Computed values

We ran HSE06 on CaCd2Sb2 [#164] and found that its formation energy is -0.56 eV/atom. When a Ba4KOSb3(100) slab [#140] is calculated with r2SCAN+rVV10, the E_surf is 0.49 J/m². We ran HSE06 on Cu2GeS2Te2Zn [#5] and found that its calculated minimum direct band gap is 1.02 eV. When V4As3 [C2/m] is calculated with r²SCAN (remark: another defect is cheaper), the minimum anti-site pair energy is 4.60 eV. When BaHfSe3 [#2] is calculated with r2SCAN+rVV10, the D_calc is 6.48 g/cc, the energy above the convex hull of competing phases is 43 meV per atom and the cohesive energy of the solid is 5.30 eV/atom. We ran r2SCAN+rVV10 on GaRbSe2 [#15] and found that its modulus of rigidity is 8 GPa and its Young's modulus is 21 GPa. When SbSe4Te [#2] is calculated with r2SCAN+rVV10, the formation energy is -0.04 eV/atom. We ran the study of adsorption in BEEF-vdW (on RPBE's structures) on a C2OZr6(011) slab [#58] and found that its Bayesian error estimate σ for the adsorption energy of hydrogen (BEEF-vdW) is 0.13 eV. We ran HSE06 on calcium metasilicate (CaSiO3) [#74] and found that its formation energy is -2.91 eV/atom. In experiments on CaSiO3 (wollastonite, P-1), the formation enthalpy is -1630 kJ/mol (298 K). We ran RPBE on the (301) surface of Co5Ni4 [I4/mmm] (remark: on (301), C next to Ni, O to Co and Ni) and found that its DFT-RPBE energy of side-by-side CO2 dissociation products is -0.56 eV. When beta-gallium(II) sulfide is calculated with r2SCAN+D4, the D_calc is 3.92 g/cc and the energy above the convex hull of competing phases is -91 meV per atom. In the lab, it shows a density of 3.86 g/cm³ (hexagonal (lamellar)). When an AlB2-type yttrium diboride(11-22) slab is calculated with r²SCAN, the E_vac − E_F is 3.02 eV.